Calculated properties

- ruthenium (0001) surface (hcp) with one silicon adatom in each surface cell, in-plane cell area 101 Å²: r2SCAN mean Ru-Si bond length between added atoms and the substrate 2.34 Å